Calculations on BaMgRhGa2 (space group P4/mmm) with DFT-r2SCAN yield an interband imaginary permittivity ε″ at 3 eV of 18 and an interband imaginary permittivity ε″ at 5 eV of 5.4.
With DFT-r2SCAN, we obtain for Ce5PuN6 (space group C2/m) a volume of 16.2 Å^3/atom.
Calculations on Nb3Ni2Pt3 (space group Immm) with DFT-r2SCAN yield a ρ × λ (worst axis) of 16.0 ×10⁻¹⁶ Ω m².
Calculations on monoclinic Na<sub>3</sub>ScCr<sub>2</sub>Te<sub>6</sub> (space group C2/m) with r2SCAN+rVV10 yield a m*<sub>DOS</sub> (electrons) of 6.6 m0, a N<sub>C</sub> (300 K) of 4.3e+20 per cm³, an energy separation to the next conduction band of the same spin of 0.00 eV, a hole mass of 0.61 m0, a m*<sub>DOS</sub>,h of 1.4 m0 and a 300 K effective density of valence-band states N<sub>V</sub> of 4e+19 per cm³.